Simulation summary

a-InGaZnO4 (low density, 5.24 g/cc), Zn atom (bonded to 4 O; 3.31 Å from the defect) at interstitial H (charge -1; as a hydroxyl; nearest metals Zn at 2.3 Å, Zn at 2.6 Å, In at 2.9 Å, In at 3.0 Å and In at 3.3 Å) by r2SCAN (remark: not checked against measurements; a learned potential made the glass; metals trap two of the electrons, and in HSE06 such forms are almost never as stable as charge +1; without the cell's charged background, about 0.2 eV higher per unit of positive charge; with the core hole its sign may differ) → initial-state Zn 1s binding-energy shift (relative to its element's mean in the defect-free film) 0.02 eV, initial-state Zn 1s binding-energy shift (relative to the same atom without the defect) 0.06 eV